Formula	Symmetry	Method	Remark	ΔE_mix vs. R-3m Nb2V3Al and R-3m Nb2Ta3Al [meV atom⁻¹]
Nb2TaV2Al	C2/m, No. 12	hybrid DFT (HSE06)	doubtful: it includes the strain energy of another functional's geometry	-2.034
Nb2Ta2VAl	C2/m, No. 12	SCAN	doubtful: it includes the strain energy of another functional's geometry	-7.674